Calculated properties

Within DFT-HSE06, neutral As<sub>i</sub> in Co<sub>3</sub>AsO<sub>8</sub> [R-3m, No. 166] (48-atom cell) is found to have a total spin magnetic moment of the cell of 7 μB and a maximum site-projected spin moment of 2.539 μB. Within SOGGA, Cu<sub>Ni</sub> in D019 Ni<sub>3</sub>In (1 in 18) (remark: doubtful) is found to have a total spin magnetic moment of the cell of 1.623 μB. Neutral V<sub>N</sub> (next to 3 Al and 2 Sc) in ScAl<sub>2</sub>N<sub>3</sub> [P-6m2, No. 187] (48-atom cell) was studied in DD-r2SCANH (remark: doubtful), where its total spin magnetic moment of the cell equals 0.500 μB and its maximum site-projected spin moment equals 0.035 μB. Within r2SCAN+rVV10, Ir<sub>Pd</sub> in Ba<sub>4</sub>PdP<sub>2</sub> [I-42d, No. 122] (1 in 4) (remark: doubtful) is found to have a total spin magnetic moment of the cell of 0.000 μB and a maximum site-projected spin moment of 0.000 μB.